Calculated properties

Task: estimate the ωB97X-D3(BJ) result for the abstraction HfF₄(g) + H(g) → HfF₃(g) + HF(g).
Answer: first reactant's reacting Hf–F bond length 1.90 Å, Hf–F Mayer bond order in the first reactant (reacting bond) 0.98 and Hirshfeld charge of Hf in the first reactant 1.07 e

Task: estimate the rev-vdW-DF2 on r²SCAN+rVV10 geometries result for one Ta atom on an ideal, vacancy-free InSe ML membrane (freestanding) (remark: the same calculation in r2SCAN+rVV10 missed its lab check; the atom pulls one of the sheet's from its place).
Answer: transition-state energy for penetration relative to the free atom -3.75 eV

Task: estimate the harmonic transition-state theory on rev-vdW-DF2 result for the reaction HCN* → CH* + N* on Si-terminated CoSi2(111) (remark: this method missed its lab check on barriers).
Answer: log10 k_fwd (s⁻¹) at 200 °C -8.1, log10 k_fwd (s⁻¹) at 300 °C -4.4, log10 k_fwd (s⁻¹) at 400 °C -1.7 and log10 of the reaction probability per incident gas molecule at 300 °C -10.0

Q: What does r²SCAN-D4/SMD//B3LYP-D4 give for the aqueous cleavage of the Ge-O bond of Ge(OH)3-OSi(OH)3 (a cluster model of SiGe's oxide) by F⁻ (3 further explicit waters, etchant at 1 mol/L, associative path) (remark: this method missed its lab check; the change with temperature is unreliable)?
A: The log10 k (Eyring, per bond, k in s⁻¹, 80 °C, 1 M etchant) is 4.4.

Q: What does DD-PBE0 on HSE06 geometries give for substitutional S on the O site (S_O) in bixbyite indium(III) oxide (Ia-3) (q = +1, S = 1/2, approximately C1 symmetry) (remark: this charge is never the stable one)?
A: The summed spin population Σρ(In) is 0.01 electrons, the summed spin population Σρ(O) is 0.56 electrons and the summed spin population Σρ(S) is 0.42 electrons.

Q: What does PBEsol ΔSCF on r²SCAN+rVV10 geometries give for a C atom (in C5H15N2Si; bonded to 3 H and Si) of the adsorbed product of the step N-H* + SiMe2(NMe2)2 → N-SiMe(NMe2)2* + CH4 on β-Si₃N₄ (0001) with surface densities of 6.0 nm⁻² for NH₂ and 6.0 nm⁻² for NH (adsorption density 0.67 nm⁻²) (remark: not checked against measurements; the product may have lower forms)?
A: The ΔE_b(C 1s) vs. C bound to 3 H and one Si in gaseous (CH3)2Si[N(CH3)2]2 is -1.39 eV.

Task: estimate the DFT-PBEsol result for the band of the skeletal bend at C bonded to three C (2 modes per cell) at the reacting site after the step O-H* + Hf(MeCp)2Me(OMe) → O-Hf(MeCp)2(OMe)* + CH4 on hydroxylated α-Al2O3(0001), with 15.3 bridging OH per nm² (1.4 nm² cell) (remark: not checked against measurements; the product may have lower forms; rough, from few k-points).
Answer: IR intensity per cell summed over both in-plane directions 84 km/mol

Q: What does hybrid DFT (HSE06) give for the MgO (B1) Σ3(22-1)/(001)[1-10] ATGB (remark: from thin grains and few k-points, so it can be tenths of an eV off; the two grains' band edges are offset, which narrows the gap)?
A: The calculated energy gap E_g is 4.59 eV, the E_HO − E_VBM(bulk) is -0.05 eV and the lowest unoccupied level minus the bulk CBM is -1.25 eV.